Simulation summary

crystal; symmetry; method; site moments (Ce) [μB]; site moments (V) [μB]
Cs2Ce2VSe6; C2/m; r2SCAN+rVV10; 0.37; 2.21